| Crystal | Symmetry | System | Method | Remark | Result |
|---|---|---|---|---|---|
| amorphous SiO2 with 4.1 OH per nm² | - | reaction Ru(PhEt)(Et-chd) → Ru(PhEt)* + Et-chd (Ru(PhEt)(Et-chd) = (1-ethyl-1,4-cyclohexadiene)(ethylbenzene)ruthenium) at a full inhibitor layer of (dimethylamino)trimethylsilane (bound by SiMe3(NMe2) + H* → SiC3H9* + C2H7N; 2.8 per nm²), less one molecule per cell,, 1.45 nm² cell, gas at 10 Pa | transition-state theory on rev-vdW-DF2//r2SCAN+rVV10 | not checked against measurements; a spectator ligand has slipped on or left its metal; from a constrained structure, not a true saddle; one patch of a glass that a learned potential made; the constraint may raise the top; the slab has a lower form; the top is only rough; with estimated vibrations | log10 of the net turnover frequency in s⁻¹ at 150 °C, neglecting competing reactions -33.0; log10 of the net turnover frequency in s⁻¹ at 250 °C, neglecting competing reactions -27.1; log10 of the net turnover frequency in s⁻¹ at 350 °C, neglecting competing reactions -23.1 |
| Pbcn SnO2 (100) slab model (α-PbO2 prototype, 6 cation layers, no substrate) | - | planes indexed using lattice constants 4.7, 5.7, 5.2 Å, after adsorption of 2 HF on each face of the 30 Å² cell | r2SCAN+rVV10 | not checked against measurements; sensitive to the arrangement of H; the k-mesh can miss a band edge | ionisation potential averaged over the two faces 8.66 eV; E_vac − E_CBM averaged over both faces 6.11 eV; computed band gap Eg (counting any surface states) 2.55 eV |
| loss of one H atom from adsorbed BH2F to the Rh(111) surface, leaving BHF* and H* | - | - | harmonic transition-state theory on optB88-vdW//rev-vdW-DF2 | the same calculation in rev-vdW-DF2 missed its lab check on barriers; the path may rise further; only an estimate, as no saddle converged; further bonds break past the saddle | log10 of the rate constant of the forward reaction in s⁻¹ at 200 °C 12.1; log10 of the rate constant of the forward reaction in s⁻¹ at 300 °C 12.1; log10 of the rate constant of the forward reaction in s⁻¹ at 400 °C 12.1; log10(k_rev/s⁻¹) at 300 °C, per site at unit coverages 3.9; base-10 logarithm of the reactive sticking coefficient at 300 °C -0.5 |
| α-Al2O3 | R-3c | point defect W_{i}, charge +1, spin 1/2, about Ci symmetry, nucleus: Al with 6 O at 1.83 to 2.01 Å, 2.86 Å from the atom with the most spin, mean of 2 alike | r2SCAN on HSE06 geometries | - | Voronoi atomic spin population ρ 0.004 electrons |
| sinoite (Si2N2O) | - | H_{i}–P_{Si}, charge +1, spin 1/2, about C1 symmetry, nucleus: Si with 1 O at 1.62 Å and 3 N at 1.72 to 1.74 Å, 2.82 Å from the atom with the most spin | DFT-HSE06 | this charge is never the stable one; the isotropic part lacks core polarization | ²⁹Si a_iso -1.58 MHz; anisotropic HF interaction constant b for ²⁹Si (defined by A∥ = a + 2b) -0.55 MHz |
| bare RuAl(110) | - | surface Al atom (bonded to 6 Ru and 4 Al, and to Hf of the adsorbate; 0.1 Å above the adsorbate-free surface's top heavy atom) beside intact adsorbed HfCp(NMe2)3, coverage 1.00 per nm² | PBEsol ΔSCF on r2SCAN+rVV10 geometries | its lab check passed, but had no case like this; partly dissociated, with a bond stretched by over 18%; its calibration, in a metal, may not carry over; at best metastable, as a reacted form is lower | Al 2p3/2 core-level binding energy relative to EF (calibrated against one experimental peak) 72.13 eV |
| the aqueous cleavage of the Si-N bond of SiF3-NHSiH3 (a cluster model of silicon nitride) by HF with acetic acid | - | 3 further explicit waters, etchant at 1 mol/L, its parts already together, associative path | ωB97M-V/SMD//B3LYP-D4 | this method missed its lab check; ωB97M-V's Si-N barriers are far below those from measured etch rates | gas-phase electronic contribution to ΔG‡ at 25 °C 24.9 kJ/mol; ΔΔG‡_solv (continuum model, 25 °C) 33.1 kJ/mol; ΔZPE‡ at 25 °C -9.8 kJ/mol; thermal enthalpy contribution to the Gibbs free energy of activation at 25 °C 2.2 kJ/mol; −TΔS contribution to ΔG‡ at 25 °C -7.6 kJ/mol |
| gas-phase reaction SbH2(nPr) → SbH2 + nPr | - | - | r2SCAN-D4//PBE0-D3(BJ) | - | reaction enthalpy for bond cleavage at 298 K 205.0 kJ/mol |
| Hf–N bond scission in Hf(OH)3-NH2 (oxidized Hf nitride surface cluster) by aqueous HF in the presence of H3O⁺ | - | reactants plus 3 explicit H2O, preformed etchant complex conc. 1 M, incoming group attaches to the metal first | ωB97M-V/SMD//B3LYP-D4 | this method missed its lab check; includes the metal's uptake of water; the metal may hold too few waters | electronic energy of the entrance-channel complex relative to the separated-reactant asymptote -241.5 kJ/mol; electronic energy of transition state 1 (hafnium–fluorine bond formation) referenced to the infinitely separated reactants -212.1 kJ/mol; electronic energy of the intermediate (bond intact, new non-water ligand on the metal) relative to separated reactants -283.8 kJ/mol; electronic energy ΔE of the second TS (rupture of the Hf–N bond) measured from the separated reactants -220.8 kJ/mol; electronic energy of the product complex relative to the isolated reactants -287.9 kJ/mol |
| the reaction Al(CH3)F2* → Al(CH3)F* + F* on Mo(321) | - | - | harmonic transition-state theory on optB88-vdW//rev-vdW-DF2 | the same calculation in rev-vdW-DF2 missed its lab check on barriers | log10 of the rate constant of the forward reaction in s⁻¹ at 200 °C 9.9; log10 of the rate constant of the forward reaction in s⁻¹ at 300 °C 10.5; log10 of the rate constant of the forward reaction in s⁻¹ at 400 °C 10.9; log10(k_rev/s⁻¹) at 300 °C, per site at unit coverages 8.8; base-10 logarithm of the reactive sticking coefficient at 300 °C 0.0 |
| NH2/NH-terminated amorphous Si3N4 (4.3 NH2/nm², 4.3 NH/nm²) | - | reaction butanal → C4H8O* (in which the surface's Si-N bond parts), 1.16 nm² surface unit cell, gas-phase pressure of 10 Pa | transition-state theory on ωB97M-V//r2SCAN+rVV10 | r2SCAN+rVV10 missed its lab check on sticking probabilities; its edge-sharing tetrahedra may be unusually reactive; one patch of a glass that a learned potential made; the product can fall back, so it assumes a further step that takes 1 s; the slab has a lower form | log10 of the net turnover frequency in s⁻¹ at 150 °C, neglecting competing reactions -4.5; log10 of the net turnover frequency in s⁻¹ at 250 °C, neglecting competing reactions -3.9; log10 of the net turnover frequency in s⁻¹ at 350 °C, neglecting competing reactions -3.6; log10 of the net turnover frequency in s⁻¹ at 450 °C, neglecting competing reactions -4.3 |
| strontium-doped ZrO2, antipolar orthorhombic phase (Pbca), 3.12% of cation sites doped, 1.56% of oxygen sites vacant as compensation | - | zero stress, one Zr31SrO63 special quasirandom structure (SQS) | r2SCAN+rVV10 | - | cell volume normalised by the number of cation sites 33.94 Å3 |
| HfI3 | P63/mcm | structure optimized with r2SCAN | r2SCAN + SOC + Boltzmann transport with a constant mean free path | the same calculation in r2SCAN missed its lab check; without dispersion, so weakly bound layers or chains may lie too far apart; so anisotropic that a polycrystal's value can lie far from the mean | ordinary RH (B ∥ a, B → 0, 295 K) -22.2 ×10⁻¹⁰ m³/C; ordinary weak-field Hall coefficient at 295 K with the field along the c axis (negative for electron-like carriers) -259 ×10⁻¹⁰ m³/C; 295 K ordinary Hall coeff. (low field, avg. over directions, − for electrons, + for holes) -101 ×10⁻¹⁰ m³/C |
| homogeneous gas reaction in which Pt(CH3)2 oxidatively adds Si2H6 to afford Pt(SiH3)2(CH3)2 | - | - | CCSD(T)//ωB97X-D3(BJ) | the same calculation in ωB97M-V missed its lab check on transition metals' reaction enthalpies; a species has a lower, rearranged form | enthalpy change of the reaction at 298 K -160.9 kJ/mol |
| Pd2Si | P-62m | randomly placed Pd atoms on Si sites, 3.2 per 100 lattice sites, or 10% of the Si sites | DFT-PBEsol | part may come from the host's own distortion; many defects may have changed form on relaxing | root-mean-square displacement of atoms from their ideal lattice positions 0.28 Å; largest principal strain against the perfect crystal at equal volume (in any cell, uncertain by up to 2 points) 1.3 % |
| Si-I | - | N_{Si}–Bi_{Si}, charge 0, atom: Bi with 3 Si at 2.63 Å and 1 N at 2.97 Å, part of the defect | r2SCAN ΔSCF | such values missed their lab check, which had only other elements; one k-point can split like atoms by about 0.3 eV; the frozen core may make Bi's shifts too large | Bi 4f BE shift referenced to the bismuth-on-silicon defect with charge +1 -1.01 eV; Bi 4f initial-state CLS vs. Bi_Si (q = +1) -0.99 eV; Bi 4f XPS shift due to final-state effects (referenced to bismuth substituting for silicon in the +1 charge state) -0.02 eV |